Calculated properties

Cr3Si-type Mo₃Si(100) surface
functional: r²SCAN
work function: 4.37 eV

LaHf₃N₄(01-18) surface in R-3m
functional: r²SCAN
work function: 1.98 eV

Fe₅Ge(01-11) surface in P-3m1
functional: r²SCAN
work function: 3.97 eV

Th₂B₂C₃(121) surface in Pnnm
functional: r²SCAN
work function: 2.82 eV